DD-r²SCAN run on α-quartz SiO2 in P3221, Zn on Si's site, in its lowest form at each charge (remark: depends on the cell's size; not checked against measurements) finished: relaxation volume (charge 0) = 22.1 Å³, slope of the formation energy with tensile biaxial strain in the (001) plane (charge 0) = -142 meV/%, slope of the formation energy with tensile strain under uniaxial stress along [100] (charge 0, minimum over orientations) = -126 meV/%, slope of the formation energy with tensile strain under uniaxial stress along [100] (charge 0, maximum over orientations) = 13 meV/%
r²SCAN run on fcc Ir in Fm-3m, In on Ir's site next to a vacancy of Ir, in the lowest form on its migration path (remark: the same calculation in PBEsol missed its lab check) finished: relaxation volume = -0.5 Å³
RPBE run on hcp Ti, substitutional Re (ReTi) (remark: the same calculation in PBEsol missed its lab check) finished: relaxation volume = -4.3 Å³, slope of the formation energy with tensile biaxial strain in the (001) plane = 21 meV/%, slope of the formation energy with tensile strain under uniaxial stress along [100] (minimum over orientations) = -76 meV/%, slope of the formation energy with tensile strain under uniaxial stress along [100] (maximum over orientations) = 48 meV/%
r²SCAN run on monoclinic InGaZnO₄ in P2/m, N–Ga complex (NO–GaZn), ordered cation arrangement, most stable geometry at each charge q (remark: not checked against measurements) finished: relaxation volume (charge +1, Fermi level at the valence band top) = 2.7 Å³, relaxation volume (charge +1, Fermi level at the conduction band bottom) = 5.8 Å³